DFT results

Calculations on BaS (barium sulfide) (Pm-3m, cubic) with GW (G₀W₀@LDA) yield a theoretical minimum vertical band gap of 2.932 eV. In the lab, BaS (NaCl type, Fm-3m) shows a smallest direct gap of 3.94 eV (single crystal, 2 K, direct gap at X point).

Calculations on Al4NPAs2 (Cm, monoclinic) with DFT (r2SCAN) yield a lattice parameter along the a axis of 13.77 Å, a b-axis length of 3.756 Å, a lattice parameter c of 6.467 Å, a ρ_calc of 3.390 g/cc, a mean nearest-neighbour distance of 2.165 Å and a conventional-cell β of 117.6 deg.

With DFT (PBE), we obtain for rhombohedral BiFeO3 (R3c) (at 10 GPa) a conduction-band effective mass of 2.85 m₀.

Calculations on InBN2 (P3m1, trigonal) with DFT (PBEsol) (remark: doubtful: the cell is unstable against strain in DFT) yield a single-crystal elastic constant C11 of 33.04 GPa, a single-crystal elastic constant C12 of 328.3 GPa, a single-crystal elastic constant C13 of 110.5 GPa, a single-crystal elastic constant C33 of 564.9 GPa and a single-crystal elastic constant C44 of 49.34 GPa.

Calculations on GaCo (R-3m, rhombohedral) with PET-OMat-S (machine-learned potential) yield a heat of formation of -0.1 eV/atom. As measured, GaCo (B2, Pm-3m) has a formation enthalpy of -71 kJ/mol.

With rigid-ion Morse (force field), we obtain for Mg6ZnO7 (R-3m) (+1% biaxial strain in the (11-20) plane, other dimensions held) an E_strain of 2.357 meV/atom and an avg. in-plane stress (+ = tension) of 3.894 GPa.

Calculations on ReZrS2Te2 (P-6m2, hexagonal) with DFT (PBEsol) yield a DOS within ~0.2 eV of E_F of 0.962 states/eV per atom.

With DFT (PBE), we obtain for GaInScN3 (P3m1, trigonal) (-2.4% biaxial strain parallel to (10-10)) (remark: doubtful) a hole eff. mass (directional harmonic avg.) of 0.666 m₀.